Calculated properties

When a Ru interstitial defect in alpha-alumina (-1 charge state, S = 1/2, symmetry close to C1) is calculated with r²SCAN on HSE06 geometries (remark: this charge is never the stable one), the total spin-up minus spin-down population of the Al atoms is 0.04 electrons, the total spin-up minus spin-down population of the O atoms is 0.23 electrons and the total spin-up minus spin-down population of the Ru atoms is 0.72 electrons.
We ran HSE on a complex of a Zr-on-Al substitution and a Hf-on-Al substitution in AlN (aluminum nitride) (net charge 0, S = 1 spin state, roughly Cs-symmetric) (remark: the ground state is unsure) and found that its total spin-up minus spin-down population of the Al atoms is 0.28 electrons, its total spin-up minus spin-down population of the Hf atoms is 0.48 electrons, its total spin-up minus spin-down population of the N atoms is 0.49 electrons and its total spin-up minus spin-down population of the Zr atoms is 0.76 electrons.
When a complex of an Al-on-Hf substitution and an Al-on-Hf substitution in monoclinic hafnium oxide (space group P2₁/c, No. 14) (-1 charge state, S = 1/2, symmetry close to C1) is calculated with PBEsol on HSE06 geometries (remark: this charge is never the stable one), the total spin-up minus spin-down population of the Al atoms is -0.01 electrons, the total spin-up minus spin-down population of the Hf atoms is 0.00 electrons and the total spin-up minus spin-down population of the O atoms is 1.01 electrons.